Simulation summary

Q: What does r2SCAN+U give for lithium nickel manganese oxide (Li2Ni5MnO8) [Cmcm]?
A: The net spin moment is 0.00 Bohr magnetons per atom.

Q: What does r2SCAN+rVV10 give for GeSeTe [C2/c]?
A: The net spin moment is 0.00 Bohr magnetons per atom.

Task: estimate the DFT (r2SCAN) result for La2O3 [Pnma].
Answer: net spin moment 0.00 Bohr magnetons per atom

Q: What does DFT (r2SCAN) give for Rh7IrAl8 [P4/mmm]?
A: The net spin moment is 0.00 Bohr magnetons per atom.

Q: What does DFT (r2SCAN) give for Ba2Ge2NiP5 [P21/c]?
A: The net spin moment is 0.00 Bohr magnetons per atom.

Task: estimate the r2SCAN+U+rVV10 result for ClCo2F3 [P42/m].
Answer: net spin moment 0.00 Bohr magnetons per atom

Q: What does DFT (r2SCAN) give for the Sc-Nb-Pd compound ScNb2Pd [Pmma]?
A: The net spin moment is 0.00 Bohr magnetons per atom.

Task: estimate the DFT (r2SCAN) result for thallium tin tantalum oxide (Tl2Sn2TaO5) [P2/c].
Answer: net spin moment 0.00 Bohr magnetons per atom